Calculated properties

Co4Ir4Nb3Rh (space group No. 10) by hybrid DFT (HSE06) → calculated E_gap 0.00 eV